Crystal & Space group & Case & Functional & Total magnetic moment per cell [μ_B] & Maximum local spin moment [μ_B] \\
\hline
ilmenite-type LiNbO3 & R-3 & Pb substituting for Li, 1 in 8 & MS2 & 1 & 0.434 \\